DFT results

PBEsol on rescaled r²SCAN geometries gives an isolated 0.8 nm thick (0001) slab of MoP (P-6m2) (5 atomic planes, both outermost planes Mo, [11-20] transport at 300 K) (remark: not checked against measurements; functionals differ widely on its moments) a ballistic conductance divided by width (Gb/W) of 10.6 G₀/nm, a Sharvin conductance per unit cross section GSh/A of 1.04 ×10¹⁵ S/m², a ratio of ballistic conductance per cross-sectional area to that of the bulk of 1.65 and a bulk-normalized conductivity (CRTA, same τ as bulk) of 0.868.
DFT-r2SCAN predicts that an O atom (bonded to 1 In, 1 Ga and 1 Zn; to 2 In, 1 Ga and 1 Zn without the defect; 2.04 Å from the defect) at an O vacancy (charge +2; the missing O was bonded to 3 In and 1 Ga; nearest metals Ga at 2.1 Å, In at 2.3 Å, In at 2.4 Å, In at 2.8 Å and Zn at 2.9 Å) in amorphous multicomponent oxide with In, Ga and Zn cations in a mole ratio of 3:2:1 (remark: not checked against measurements; a learned potential made the glass; includes a lasting rearrangement of the glass; without the cell's charged background, about 0.2 eV higher per unit of positive charge; with the core hole its sign may differ) has an O 1s BE shift (initial state only) vs. mean O BE of the defect-free film of -0.31 eV and a change in the atom's initial-state O 1s binding energy on introducing the defect of 0.07 eV.